Computed values

* lone Fe ad-atom on Cu(110): transition-state theory on RPBE with r²SCAN+rVV10's prefactor (remark: the same calculation in r2SCAN+rVV10 missed its lab check on barriers; the adatom is metastable, as it's lower once it enters or rearranges the surface; the prefactor is assumed, and may be tenfold off) adatom-surface atom exchange rate per path at 25 °C 1e+07 s⁻¹, adatom-surface atom exchange rate per path at 100 °C 1.3e+08 s⁻¹, adatom-surface atom exchange rate per path at 250 °C 2.3e+09 s⁻¹, adatom-surface atom exchange rate per path at 400 °C 1.1e+10 s⁻¹
* single Cu adatom on the Co(0001) surface alloy with 25 at.% Sb in the outermost layer: transition-state theory on r²SCAN+rVV10 with RPBE's prefactor (remark: not checked against measurements; the added element's arrangement is assumed; the prefactor is assumed, and may be tenfold off) adatom-surface atom exchange rate per path at 25 °C 0.00013 s⁻¹, adatom-surface atom exchange rate per path at 100 °C 0.23 s⁻¹, adatom-surface atom exchange rate per path at 250 °C 1100 s⁻¹, adatom-surface atom exchange rate per path at 400 °C 120000 s⁻¹
* lone Al ad-atom on Rh(110): transition-state theory on RPBE with PBEsol's prefactor (remark: the same calculation in r2SCAN+rVV10 missed its lab check on barriers; the prefactor is assumed, and may be tenfold off) adatom-surface atom exchange rate per path at 25 °C 690 s⁻¹, adatom-surface atom exchange rate per path at 100 °C 60000 s⁻¹, adatom-surface atom exchange rate per path at 250 °C 9.7e+06 s⁻¹, adatom-surface atom exchange rate per path at 400 °C 1.6e+08 s⁻¹
* single W adatom on a single pseudomorphic layer of Au on Ru(0001): transition-state theory on r²SCAN+rVV10 (remark: not checked against measurements; the adatom is metastable, as it's lower once it enters or rearranges the surface; a lower route may have been missed; functionals disagree on its spin; the added element's arrangement is assumed; the prefactor is assumed, and may be tenfold off) adatom-surface atom exchange rate per path at 25 °C 260000 s⁻¹, adatom-surface atom exchange rate per path at 100 °C 6.5e+06 s⁻¹, adatom-surface atom exchange rate per path at 250 °C 2.6e+08 s⁻¹, adatom-surface atom exchange rate per path at 400 °C 2e+09 s⁻¹
* single Cu adatom on the Ta(110) surface alloy with 25 at.% Sb in the outermost layer: transition-state theory on r²SCAN+rVV10 (remark: not checked against measurements; the adatom is metastable, as it's lower once it enters or rearranges the surface; probably depends on the cell's size; the added element's arrangement is assumed; the prefactor is assumed, and may be tenfold off) adatom-surface atom exchange rate per path at 25 °C 1.4 s⁻¹, adatom-surface atom exchange rate per path at 100 °C 380 s⁻¹, adatom-surface atom exchange rate per path at 250 °C 240000 s⁻¹, adatom-surface atom exchange rate per path at 400 °C 8.3e+06 s⁻¹
* lone Ir ad-atom on Nb(100): transition-state theory on PBEsol with r²SCAN+rVV10's prefactor (remark: the same calculation in r2SCAN+rVV10 missed its lab check on barriers; the prefactor is assumed, and may be tenfold off) adatom-surface atom exchange rate per path at 25 °C 4.3e-12 s⁻¹, adatom-surface atom exchange rate per path at 100 °C 2.5e-07 s⁻¹, adatom-surface atom exchange rate per path at 250 °C 0.070 s⁻¹, adatom-surface atom exchange rate per path at 400 °C 73 s⁻¹
* single Al adatom on Al(111) with a 3:1 Al:Mo mixed surface layer: transition-state theory on r²SCAN+rVV10 with PBEsol's prefactor (remark: not checked against measurements; the slab's magnetism may be an artefact; the added element's arrangement is assumed; the prefactor is assumed, and may be tenfold off) adatom-surface atom exchange rate per path at 25 °C 2.9e+08 s⁻¹, adatom-surface atom exchange rate per path at 100 °C 1.9e+09 s⁻¹, adatom-surface atom exchange rate per path at 250 °C 1.6e+10 s⁻¹, adatom-surface atom exchange rate per path at 400 °C 5.3e+10 s⁻¹
* lone Hf ad-atom on Pt(100): transition-state theory on PBEsol with r²SCAN+rVV10's prefactor (remark: the same calculation in r2SCAN+rVV10 missed its lab check on barriers; the prefactor is assumed, and may be tenfold off) adatom-surface atom exchange rate per path at 25 °C 3.8 s⁻¹, adatom-surface atom exchange rate per path at 100 °C 900 s⁻¹, adatom-surface atom exchange rate per path at 250 °C 450000 s⁻¹, adatom-surface atom exchange rate per path at 400 °C 1.4e+07 s⁻¹
* lone Mo ad-atom on Ti(0001): transition-state theory on PBEsol (remark: the same calculation in r2SCAN+rVV10 missed its lab check on barriers; the program warned about an electronic state; functionals disagree on its spin; the prefactor is assumed, and may be tenfold off) adatom-surface atom exchange rate per path at 25 °C 230 s⁻¹, adatom-surface atom exchange rate per path at 100 °C 23000 s⁻¹, adatom-surface atom exchange rate per path at 250 °C 4.1e+06 s⁻¹, adatom-surface atom exchange rate per path at 400 °C 7.4e+07 s⁻¹
* lone Sn ad-atom on Ag(100): transition-state theory on r²SCAN+rVV10 (remark: this method missed its lab check on barriers; the prefactor is assumed, and may be tenfold off) adatom-surface atom exchange rate per path at 25 °C 320 s⁻¹, adatom-surface atom exchange rate per path at 100 °C 31000 s⁻¹, adatom-surface atom exchange rate per path at 250 °C 5.6e+06 s⁻¹, adatom-surface atom exchange rate per path at 400 °C 9.9e+07 s⁻¹
* lone Hf ad-atom on Ni(100): transition-state theory on RPBE (remark: the same calculation in r2SCAN+rVV10 missed its lab check on barriers; the prefactor is assumed, and may be tenfold off) adatom-surface atom exchange rate per path at 25 °C 3.2e-06 s⁻¹, adatom-surface atom exchange rate per path at 100 °C 0.012 s⁻¹, adatom-surface atom exchange rate per path at 250 °C 130 s⁻¹, adatom-surface atom exchange rate per path at 400 °C 24000 s⁻¹